Simulation summary

compound, space group, system, method, result
TiAl3-type TaGa₃, -, "(100) surface plane, t_film = 7.7 Å", PBE, mean distance to the closest neighbouring atom 2.701 Å; slab thickness between the outermost nuclei 6.211 Å; minimum nearest-neighbour distance 2.639 Å
wurtzite GaAs, -, "(11-20) surface plane, t_film = 6.1 Å", PBE, mean distance to the closest neighbouring atom 2.477 Å; slab thickness between the outermost nuclei 4.506 Å; minimum nearest-neighbour distance 2.454 Å
CrB-type YSi, -, "(100) surface plane, t_film = 4.3 Å", PBE, mean distance to the closest neighbouring atom 2.658 Å; slab thickness between the outermost nuclei 2.262 Å; minimum nearest-neighbour distance 2.438 Å
ordered InP₀.₆As₀.₄, "R3m, rhombohedral", "(11-20) surface plane, t_film = 4.2 Å", PBEsol, mean distance to the closest neighbouring atom 2.511 Å; slab thickness between the outermost nuclei 2.819 Å; minimum nearest-neighbour distance 2.483 Å
In2GaAl2Sb5, R3m, "(11-20) surface, 4.5 Å film", PBE, mean distance to the closest neighbouring atom 2.704 Å; slab thickness between the outermost nuclei 3.161 Å; minimum nearest-neighbour distance 2.642 Å
PdNiSi₂, "Pmn2₁, orthorhombic", "(010) surface plane, t_film = 16.1 Å", r²SCAN, mean distance to the closest neighbouring atom 2.336 Å; slab thickness between the outermost nuclei 15.03 Å; minimum nearest-neighbour distance 2.260 Å
MgTiAgTl, "F-43m, cubic", "(110) surface plane, t_film = 12.0 Å", PBE, mean distance to the closest neighbouring atom 2.863 Å; slab thickness between the outermost nuclei 10.58 Å; minimum nearest-neighbour distance 2.766 Å
WSSe, "P3m1, trigonal", "2D form, 3-layer slab", PBE+D3(BJ), mean distance to the closest neighbouring atom 2.453 Å; distance between the outermost atomic planes 15.69 Å; average layer-to-layer distance 6.185 Å
NiCuIn, P3m1, "(11-20) surface, 6.3 Å film", PBE, mean distance to the closest neighbouring atom 2.585 Å; slab thickness between the outermost nuclei 4.774 Å; minimum nearest-neighbour distance 2.526 Å
L1₁-ordered PtCu, -, "(10-10) surface plane, t_film = 4.7 Å", PBEsol, mean distance to the closest neighbouring atom 2.524 Å; slab thickness between the outermost nuclei 3.626 Å; minimum nearest-neighbour distance 2.475 Å
Pb₃SnO₄, "Pmm2, orthorhombic", "2D form, thickness 1 layer", rev-vdW-DF2, mean distance to the closest neighbouring atom 2.265 Å; distance between the outermost atomic planes 2.446 Å; a-axis length 4.134 Å; unit cell dimension b 7.512 Å
AuInSn, R-3m, "(0001) surface, 15.3 Å film", PBEsol, mean distance to the closest neighbouring atom 2.839 Å; slab thickness between the outermost nuclei 13.22 Å; minimum nearest-neighbour distance 2.809 Å